Computed values

Crystal & Space group & Case & Method & Shortest distance between the two Si atoms [Å] \\
\hline
B11SiAs2 & P1 & far pair & DFT-r2SCAN & 3.682 \\